Calculated properties

## a-Ga₂O₃, Ga atom (bonded to 5 O; 3.19 Å from the defect) at interstitial H (charge +1; as a hydroxyl; nearest metals Ga at 2.5 Å, Ga at 2.6 Å, Ga at 2.6 Å, Ga at 3.2 Å and Ga at 3.3 Å)
LAK on r²SCAN geometries results
remark: such values missed their lab check; a learned potential made the glass
⁷¹Ga quadrupole coupling C_Q (eQV_zz/h): -13.2 MHz

## a-InGaZnO₄, Ga atom (bonded to 5 O; 3.64 Å from the defect) at interstitial H (charge -1; as H on metal; nearest metals In at 1.7 Å, Ga at 2.4 Å, In at 2.6 Å, In at 3.1 Å and In at 3.2 Å)
HSE06 on r²SCAN geometries results
remark: such values missed their lab check; a learned potential made the glass; usually not the lowest form at this charge
⁷¹Ga quadrupole coupling C_Q (eQV_zz/h): -22.5 MHz

## amorphous In-Ga oxide (In:Ga = 3:1), Ga atom (bonded to 4 O; 3.99 Å from the defect) at an O vacancy holding one H (charge +1; as H on metal; the missing O was bonded to 3 In and 1 Ga; nearest metals Ga at 1.7 Å, In at 2.2 Å, In at 2.5 Å, Ga at 3.3 Å and In at 3.4 Å)
LAK on r²SCAN geometries results
remark: such values missed their lab check; a learned potential made the glass
⁷¹Ga quadrupole coupling C_Q (eQV_zz/h): 26.1 MHz

## non-crystalline Ga-Zn oxide of metal composition Ga:Zn = 2:1, Ga atom (with a share of the trapped electrons; neighbours O at 1.94, 1.97, 1.97 and 2.09 Å; nearest metal Ga at 2.41 Å; 2.52 Å from the defect) at interstitial H (charge -1; as a hydroxyl; nearest metals Ga at 2.5 Å, Ga at 2.5 Å, Zn at 2.9 Å, Ga at 3.0 Å and Ga at 3.2 Å)
LAK on r²SCAN geometries results
remark: such values missed their lab check; a learned potential made the glass; metals trap two of the electrons, and in HSE06 such forms are almost never as stable as charge +1; includes a lasting rearrangement of the glass; the sign means little, as η is near 1
⁷¹Ga quadrupole coupling C_Q (eQV_zz/h): -29.6 MHz
electric-field-gradient (EFG) asymmetry η: 0.99

## non-crystalline In-Ga oxide of metal composition In:Ga = 1:5, Ga atom (bonded to 5 O; 3.49 Å from the defect) at interstitial H (charge +1; as a hydroxyl; nearest metals Ga at 2.3 Å, Ga at 2.6 Å, Ga at 2.6 Å, Ga at 2.7 Å and Ga at 2.9 Å)
LAK on r²SCAN geometries results
remark: such values missed their lab check; a learned potential made the glass
⁷¹Ga quadrupole coupling C_Q (eQV_zz/h): 9.6 MHz

## amorphous In-Ga-Zn oxide (In:Ga:Zn = 1:1:2), Ga atom (bonded to 5 O at 1.84 to 2.29 Å), defect-free, quenched sample 1
r²SCAN with semicore states results
remark: such values missed their lab check; a learned potential made the glass
⁷¹Ga quadrupole coupling C_Q (eQV_zz/h): 24.7 MHz

## non-crystalline In-Ga oxide of metal composition In:Ga = 1:2, Ga atom (bonded to 5 O at 1.87 to 2.04 Å), defect-free, quenched sample 2
LAK on r²SCAN geometries results
remark: such values missed their lab check; a learned potential made the glass
⁷¹Ga quadrupole coupling C_Q (eQV_zz/h): -13.4 MHz

## amorphous 2:1:1 indium-gallium-zinc oxide, Ga atom (neighbours O at 1.83, 1.84 and 1.90 Å; H at 1.64 Å; nearest metal Zn at 2.84 Å; 1.64 Å from the defect) at an O vacancy holding two H (charge +2; as one H on metal and a hydroxyl; the missing O was bonded to 2 Ga and 1 Zn; nearest metals Ga at 1.8 Å, Ga at 1.9 Å, Zn at 2.1 Å, Ga at 2.5 Å and Ga at 3.7 Å)
LAK on r²SCAN geometries results
remark: such values missed their lab check; a learned potential made the glass
⁷¹Ga quadrupole coupling C_Q (eQV_zz/h): 19.1 MHz
electric-field-gradient (EFG) asymmetry η: 0.61